Crystal, Symmetry, System, Theory, Remark, Result
a free-standing (111) film of 5 cation layers cut from polar orthorhombic (Pca21) Hf0.5Zr0.5O2, -, "polar axis c, Hf and Zr in alternate planes, with 1 × (F⁻ added on the positive face and H⁺ added on the negative face) per 45 Å² cell", LDA on r2SCAN+rVV10 geometries, not checked against measurements, "surface energy (mean of both faces, relative to the crystal and free HF at 0 K) 1.1 J/m²; E_rel w.r.t. monoclinic P21/c bulk and HF(g) at 0 K 345.7 meV per cation; parent-crystal ΔE vs. bulk monoclinic (P21/c) 43.3 meV per cation; HF adsorption energy per pair of charges placed on the faces, relative to the clean slab (negative if exothermic) -2.963 eV"
InGaZnO4 in the amorphous state, -, "Zn atom (bonded to 4 O; to 3 O without the defect; 2.69 Å from the defect) at interstitial H (charge +1; as a hydroxyl; nearest metals Ga at 2.5 Å, Zn at 2.5 Å, Zn at 2.7 Å, Ga at 2.7 Å and Ga at 2.8 Å)", HSE06 on r2SCAN geometries, such values missed their lab check; a learned potential made the glass; includes a lasting rearrangement of the glass, ⁶⁷Zn quadrupolar coupling constant C_Q 42.2 MHz
clean iridium (111) versus OH-terminated amorphous SiO2 (4.1 OH/nm²), -, "initial uptake of MoCl5 with no inhibitor, precursor gas at 10 Pa", transition-state theory on rev-vdW-DF2//r2SCAN+rVV10 (no better than guessing on published processes), "this method missed its lab check on sticking probabilities; first steps on ideal surfaces, not a film's selectivity; one patch of a glass that a learned potential made; the slab has a lower form; this approach missed its lab check on selectivity; uptake on Ir(111) may be too high; uptake on SiO2 may be too low", log10 of the ratio of the uptake rate on Ir(111) to that on SiO2 at 250 °C 2.0; log10 of the ratio of the uptake rate on Ir(111) to that on SiO2 at 400 °C 2.5; log10 of the ratio of the uptake rate on Ir(111) to that on SiO2 at 550 °C 2.8
transition state for the gas-phase ligand-exchange reaction WO2Cl2 + AlH3 → WH(O)2Cl + AlH2Cl, -, "2-step reaction in the singlet state, step 2", ωB97X-D3(BJ), -, distance between the W and Cl atoms whose bond is broken in the reaction 2.62 Å; MBO(W–Cl) for the bond broken during the reaction 0.39; distance between the Al and H atoms whose bond is broken in the reaction 1.75 Å; MBO(Al–H) for the bond broken during the reaction 0.41; r_W–H (bond formed during the reaction) 1.82 Å; tungsten-hydrogen bond order from Mayer analysis for the bond that the reaction forms 0.51
"one Sn atom on free-standing monolayer 1H-WSe2 with two Se vacancies, one in each face and as close as they can be", -, -, rev-vdW-DF2 on r2SCAN+rVV10 geometries, not checked against measurements, "E_b for penetration through the sheet, from the landing site 3.08 eV"
initially clean W(110) surface with F at a coverage of 10.6 × 10¹⁴ cm⁻², -, "recoil ejection of F from the surface, outermost surface F, 2-fold coordinated to W, kicked straight out along the normal, lateral cell area 0.85 nm², 0 K", r2SCAN molecular dynamics, "this method missed its lab check on differences between elements' cohesive energies; from the kinematics of one elastic head-on hit from behind, so not a sputtering threshold", E_min for He ions to deliver the threshold recoil 9.33 eV; E_min for Ne ions to deliver the threshold recoil 5.37 eV; E_min for Ar ions to deliver the threshold recoil 6.14 eV; E_min for Kr ions to deliver the threshold recoil 8.90 eV; E_min for Xe ions to deliver the threshold recoil 12.1 eV; min. e-beam energy for threshold recoil 44.5 keV
"HfO2:Ca (Pca2₁, 3.12% cation-site substitution, 1.56% of O sites vacant for charge balance)", -, "biaxially strained (-2%) (001) film, one Hf31CaO63 special quasi-random supercell, monodomain state, direction 1 the long axis and direction 3 the polar axis, with P measured from fluorite", DFT-PBEsol, not checked against measurements, piezoelectric stress constant e33 -0.68 C m⁻²; piezoelectric stress constant e31 -0.66 C m⁻²; piezoelectric stress constant e32 -1.43 C m⁻²; piezoelectric stress constant e15 0.00 C m⁻²; piezoelectric stress constant e24 0.76 C m⁻²
BOC(CH3)(CHC(CH3)(O))(ads) on Cu(111), -, -, rev-vdW-DF2, this method missed its lab check, "formation energy referenced to gas-phase BH3, H2O, CH4 and H2 4.13 eV"
wurtzite ZnO with 8.33% Ca on the cation sublattice, -, "no applied stress, one SQS realization with cell contents Zn44Ca4O48", DFT (r2SCAN), not checked against measurements, kt² 11.4 %
Si, -, "interstitial Zn (Zn(i)), total spin moment of 0 μB in the +2 charge state and 1 μB in the +1 charge state", DFT (r2SCAN), such values missed their lab check, emission linewidth at 0 K for electron capture by the +2 charge state 0.04 eV
"hydroxylated bixbyite In2O3(111), with 3.4 bridging OH per nm²", -, "band of the bend of OH bonded to three In (the lower in wavenumber of 2 such; 3 modes per cell) at the reacting site after the step O-H* + HfCl4 → O-HfCl3* + HCl, 1.8 nm² cell", r2SCAN+rVV10, such values missed their lab check in r2SCAN+rVV10; the product may have lower forms, intensity-weighted harmonic frequency ΣI_iω_i/ΣI_i 745 cm^-1; harmonic vibrational frequency upon H-to-D isotopic substitution 555 cm^-1
rhombohedral YOF, R-3m, interstitial Ti, hybrid DFT (HSE06), a lower state may be missing; a charge may not be stable; this method missed its lab check on levels, emission linewidth at room temperature for electron capture by the +3 charge state 0.71 eV
monoclinic HfO2, -, "substitutional W impurity at the Hf site (W(Hf)), total magnetization (μB): 2 for q = -2, 1 for q = -3, metastable minimum for q = -3", HISS, one charge is never the lowest (negative U); the same atoms are lower as another defect; such values missed their lab check, "relaxation energy in charge state -2, from the equilibrium geometry of charge state -3 1.17 eV; Huang–Rhys S of the final charge state -2 after a vertical transition at the geometry of charge state -3 44; ħω_eff, charge state q = -2, along the -2/-3 configuration coordinate 22 meV; ħω_eff, charge state q = -3, along the -2/-3 configuration coordinate 22 meV"
gas-phase reaction e + SnO(OH) → OH⁺ + SnO + 2e, -, -, ωB97M-V//ωB97X-D3(BJ), not checked against measurements, thermochemical reaction threshold ΔE(0 K) 14.99 eV
SiH2I(a) → SiH2(a) + I(a) step on the C49-TiSi2(021) slab terminated by Si (bulk cell with a < c < b), -, -, rev-vdW-DF2, -, "breaking Si-I bond distance at the TS 3.10 Å; abs(ν_imag) at the TS, rigid slab 123 cm^-1; net atomic Bader charges summed over the adsorbate in the transition state -0.71 e; zero-point energy contribution to the forward activation barrier -0.05 eV"
monoclinic ZrO2, -, "Zr self-interstitial (Zr(i)), charge +3, spin 1/2, about C1 symmetry, nucleus: O with 3 Zr at 2.01 to 2.10 Å, 4.0 Å from the atom with the most spin", hybrid DFT (HSE06), -, isotropic part of the ¹⁷O hyperfine tensor -0.94 MHz; anisotropic ¹⁷O hyperfine coupling constant b (A∥ = a + 2b) -2.84 MHz; nuclear quadrupole coupling constant of ¹⁷O -1.14 MHz; nuclear quadrupole coupling asymmetry η 0.23; net unpaired spin inside the atomic Voronoi polyhedron 0.019 electrons; l = 1 component of the spin population in the atom's PAW sphere 0.009 electrons
cyclic surface species [CH(SiI)CHCHCHCH] on the Si termination of NbSi2(10-12), -, -, rev-vdW-DF2, -, "shortest I-Si distance (adsorbate I, surface Si) 3.08 Å; shortest Si-Nb distance (adsorbate Si, surface Nb) 2.61 Å; shortest silicon-silicon bond from adsorbate to surface 2.65 Å; shortest C-Si distance (adsorbate C, surface Si) 1.94 Å; shortest C-Nb distance (adsorbate C, surface Nb) 2.77 Å; intra-adsorbate I–Si bond length 2.61 Å"
bare (111)-oriented aluminum surface, -, "surface Al atom (bonded to 6 Al, and to C of the adsorbate; 0.3 Å above the adsorbate-free surface's top heavy atom) beside intact adsorbed acetylacetone (enol), coverage 0.91 × 10¹⁴ cm⁻²", RPBE ΔSCF on r2SCAN+rVV10 geometries, "its lab check passed, but had no case like this", Fermi-referenced Al 2p3/2 XPS binding energy calibrated to a single measured peak 72.64 eV; Al 2p3/2 binding energy shift relative to the substrate peak 0.00 eV
cubic Y2O3, Ia-3, "N on O's site, charge 0, spin 1/2, about C1 symmetry, nucleus: O with 4 Y at 2.26 to 2.32 Å, 2.94 Å from the atom with the most spin", PBEsol on HSE06 geometries, -, isotropic part of the ¹⁷O hyperfine tensor -3.00 MHz; anisotropic ¹⁷O hyperfine coupling constant b (A∥ = a + 2b) -5.10 MHz; nuclear quadrupole coupling constant of ¹⁷O -0.93 MHz; net unpaired spin inside the atomic Voronoi polyhedron 0.032 electrons
the reaction Ir(EtCp)(CO)2* + O* → Ir(CO)2* + cyclo[C(CH2CH3)(O)CHCHCHCH]* on Ir(111), -, -, RPBE//rev-vdW-DF2, this method puts whole depositions too far uphill, "reaction energy relative to isolated adsorbed species, without coadsorbate interactions -0.29 eV"
the aqueous cleavage of the Ge-Ge bond of GeF3-GeH3 (a cluster model of germanium) by F⁻, -, "3 further explicit waters, etchant at 1 mol/L, associative path", PBE0-D3(BJ)/SMD//B3LYP-D4, this method missed its lab check, "relative Gibbs energy of the pre-reactive complex (25 °C, separated reactants as zero) 37.8 kJ/mol; ΔG of the first intermediate (adduct) vs. separated reactants at 25 °C -2.4 kJ/mol; free energy of the second transition state (formation of the Ge–O bond) relative to the isolated reactants at 25 °C 14.2 kJ/mol; Gibbs free energy change from the separated reactants to the second intermediate, an adduct, at 25 °C 9.0 kJ/mol; Gibbs energy of the third transition state relative to the separated reactants (Ge-Ge breaks and H transfer, 25 °C) 135.8 kJ/mol; ΔG(isolated reactants → IM3) at 25 °C (bond broken and new group on the center in IM3) 125.1 kJ/mol"
O vacancy with added S near the interface of SiO2 on Si3N4, -, "0.2 Å deep in a-Si3N4, measured from interface 1", DFT (r2SCAN), one site in one model; shallow levels aren't counted, stable defect charge from VBM to CBM of amorphous Si3N4 0.00 e
amorphous InGaZnO_x (In/Ga/Zn molar ratio 1/3/2), -, "O atom (bonded to 2 Ga and 2 Zn; 2.94 Å from the defect) at an O vacancy (charge 0; the missing O was bonded to 1 In, 1 Ga and 1 Zn; nearest metals Zn at 1.5 Å, Ga at 1.6 Å, In at 2.5 Å, Ga at 3.1 Å and Ga at 3.1 Å)", HSE06 on r2SCAN geometries, such values missed their lab check; a learned potential made the glass, nuclear quadrupole coupling constant C_Q of ¹⁷O -2.73 MHz
[Sn(HO2)3(OH)3]2− in water, -, "octahedral, singlet, ligand bound by 3 O, protonated at O ×3; ligand, in any protonation state: peroxide", B3LYP-D4/C-PCM with no outer waters, -, harmonic frequency of the highest-energy normal mode 3795 cm^-1
Hf2Ni3Si4, Cmce, "r2SCAN structure, axes a < c < b", LAK, -, mean Fermi velocity v_F 4.26 ×10⁵ m/s
fcc Rh(100) with a single H adatom per supercell, -, in-plane cell area 116 Å², DFT (r2SCAN), -, mean interatomic distance of bonded Rh–H pairs linking added atoms and substrate 1.75 Å
hexagonal Ru, #194, "cleavage along a (0001) plane decorated with O interstitials, 1 O per 4 primitive in-plane unit cells (planar density 3.95 × 10¹⁴ cm⁻²), electrically neutral cell, fracture plane between layers initially 2.13 Å apart", PBEsol on rescaled r2SCAN geometries, not checked against measurements, "change in relaxed cleavage energy per oxygen atom (energy of segregation from the crystal to the cleaved surface, negative means embrittlement) -4.21 eV; relative change in relaxed cleavage energy compared with the pristine crystal -43.8 %; relaxed work of separation W_sep (both surfaces combined) 3.44 J/m²"
a Si dangling bond (backed by two Si and one O) near the interface of HfO2/SiO2 on Si(001), -, "0.6 Å into the Si from interface 1, the upper (001) face of Si against SiO2, total charge 0, reaction: Si-H → bare Si + H on a nearby anion", r2SCAN + transition-state theory with a kT/h prefactor, one path at one site in one model; the products have a lower arrangement; the same calculation in HSE06 missed its lab check, "log10 k_r (s⁻¹, ZPE-corrected, T = 125 °C) 10.9; log10 k_r (s⁻¹, ZPE-corrected, T = 400 °C) 11.9"
amorphous InGaZnO_x (In/Ga/Zn molar ratio 2/3/1), -, "O atom (bonded to 2 In and 1 Ga; 3.54 Å from the defect) at interstitial H (charge -1; as a hydroxyl; nearest metals Ga at 2.5 Å, Ga at 2.7 Å, In at 2.8 Å, In at 3.0 Å and Ga at 3.2 Å)", HSE06 on r2SCAN geometries, "such values missed their lab check; a learned potential made the glass; it may ionize in a larger cell; metals trap two of the electrons, and in HSE06 such forms are almost never as stable as charge +1", nuclear quadrupole coupling constant C_Q of ¹⁷O 5.68 MHz
the gas-phase dissociative ionization e⁻ + Mg(SMe)2 → Mg(SMe) + SMe⁺ + 2 e⁻, -, -, ωB97M-V//ωB97X-D3(BJ), not checked against measurements, thermochemical reaction threshold ΔE(0 K) 12.43 eV
O vacancy defect near the interface of an amorphous Al2O3 film with a β-Ga2O3(-201) substrate, -, "6.0 Å into the β-Ga2O3 from interface 2, at a site bonded to 4 Ga", DFT (r2SCAN), one site in one model; the same calculation in HSE06 missed its lab check, charge transition level (CTL) +2/0 with the β-Ga2O3 VBM set to zero 2.50 eV
single interstitial Ru atom in a-La2Si2O7, -, "q = +3, E_F = E_g/2 above the VBM, average of the lowest-energy sites of all cells", PBEsol on r2SCAN geometries, not checked against measurements; a learned potential made the glass; the glass settled further in some cells, solution energy referenced to bulk Ru 3.99 eV; solution energy relative to a free Ru atom -3.77 eV